compound, space group, system, method, density of states within about 0.4 eV of the Fermi level [states/eV per atom]
tetragonal Mo2Si8TiW, P4/mmm, "neutral vacant W site (Va_{W}), 48-atom cell", TM, 0.269